Calculated properties

Task: estimate the r2SCAN on HSE06 geometries result for Ni on Hf's site in monoclinic HfO2 [P21/c] (charge +2, spin 1, about C1 symmetry, nucleus: O with 3 Hf at 2.06 to 2.12 Å, 4.67 Å from the atom with the most spin) (remark: a lower, rearranged state exists).
Answer: quadrupole coupling eQVzz/h of ¹⁷O -1.02 MHz and net spin on the atom (in its Voronoi cell) 0.108 electrons

Task: estimate the r2SCAN on HSE06 geometries result for the C_{O}-V_{O} complex in α-alumina (charge +1, spin 1/2, about C1 symmetry, nucleus: O with 4 Al at 1.86 to 1.99 Å, 2.67 Å from the atom with the most spin).
Answer: quadrupole coupling eQVzz/h of ¹⁷O 2.09 MHz and net spin on the atom (in its Voronoi cell) 0.036 electrons

Q: What does DD-PBE0 on HSE06 geometries give for the B_{Si}-F_{i} complex in alpha-quartz silica (charge -1, spin 1/2, about C1 symmetry, nucleus: O with 2 Si at 1.68 to 1.85 Å, 2.01 Å from the atom with the most spin) (remark: the sign means little, as η is near 1)?
A: The quadrupole coupling eQVzz/h of ¹⁷O is 7.86 MHz.